Simulation summary

When NbW6Mo in P4/mmm is calculated with vdW-DF2, the electronic DOS in a window of about ±0.4 eV centered on the Fermi energy is 0.450 states/eV per atom.

We ran r2SCAN on a neutral vacant Ni site (next to 4 Fe, 4 Mn and 4 Ni) in Mn₂Fe₃Ni₃ in P4mm, tetragonal (supercell size: 32 atoms) and found that its electronic DOS in a window of about ±0.4 eV centered on the Fermi energy is 0.664 states/eV per atom, its spin polarisation near the Fermi level is -52.97 %, its cell spin magnetic moment is 71.21 μ_B and its max. atomic spin moment ms is 3.729 μ_B.

We ran r2SCAN on the (100) face of SrScAs in P4/nmm, tetragonal (19.1 Å thick film) and found that its calculated electronic band gap is 0.00 eV.

When a neutral vacant W site in WPt₃ in Pmmn, orthorhombic (supercell size: 32 atoms) is calculated with r2SCAN, the mean outward displacement of first-shell atoms from the defect site is 0.009 Å and the largest host-atom relaxation distance is 0.052 Å.

When Hf₃Nb₃CoSb₂ in P6̄2m, hexagonal is calculated with MACE-MPA-0 (machine-learned potential), the c44 is 76.14 GPa, the ω_max(Γ) of the simulation cell is 186.5 cm^-1, the Poisson's ratio from the Hill-averaged bulk and shear moduli is 0.350, the speed of sound (longitudinal, polycrystalline) is 4.736 km/s, the transverse elastic wave velocity in the polycrystal is 2.272 km/s and the θD from elastic constants is 283.5 K.

We ran r2SCAN on RhIn₄ in P4/mmm, tetragonal and found that its a is 4.518 Å, its lattice constant c is 5.945 Å, its mass density is 7.693 g cm⁻³, its mean NN distance is 2.730 Å and its minimum interatomic distance is 2.730 Å.

When a free-standing 2D crystal of Hf₂PtSe₄Te₂ is calculated with WC, the calculated ε(lowest unoccupied) − ε(highest occupied) is 0.163 eV.

When MgYScPd3 in I4/mmm is calculated with r2SCAN, the enthalpy of formation is -0.83 eV per atom.

When ordered YAuSi₀.₇₅Ge₀.₂₅ in Cm, monoclinic is calculated with PBEsol (remark: doubtful: the average over energy may be far from the value at the Fermi level itself, and can even change the other way), the electronic DOS in a window of about ±0.4 eV centered on the Fermi energy is 0.453 states/eV per atom.

When a neutral Si-on-Co antisite (next to 4 Co, 4 Ir and 5 Si) in IrCo3Si2 in Pmc21 (24-atom cell) is calculated with r2SCAN+rVV10, the electronic DOS in a window of about ±0.4 eV centered on the Fermi energy is 0.445 states/eV per atom, the spin polarisation near the Fermi level is -20.22 %, the cell spin magnetic moment is 7.218 μ_B and the max. atomic spin moment ms is 1.591 μ_B.

We ran HSE06 on Ba at the Cs position in Cs₂Sb₂Al₂O₇ in P3̄m1, trigonal (site fraction 1/6) and found that its calculated largest energy gap near the Fermi level is 4.385 eV and its calculated ε(lowest unoccupied) − ε(highest occupied) is 0.000 eV.

When V₂Ti₂O₇ in P1̄, triclinic is calculated with HSE06 (remark: doubtful: the run may have ended in a false, metastable or unconverged electronic or spin state), the enthalpy of formation is -2.92 eV per atom.

When a free-standing 2D crystal of BeTlSbCl₆ in P3, trigonal (2L) is calculated with HSE06, the calculated minimum direct band gap is 3.684 eV.

When Pt3PdNi4 in P4mm is calculated with EAM (force field), the c44 is 87.92 GPa and the Poisson's ratio from the Hill-averaged bulk and shear moduli is 0.370.

We ran HSE06 on S at the P position in ordered Ba₀.₅Sr₀.₅PdP in P3̄m1, trigonal (site fraction 1/8) (remark: doubtful) and found that its electronic DOS in a window of about ±0.4 eV centered on the Fermi energy is 0.260 states/eV per atom.

We ran HSE06 on a neutral vacant B site in a sheet of B₂S₂O₉ (supercell size: 52 atoms) (remark: doubtful) and found that its electron affinity (EA) is 9.06 eV.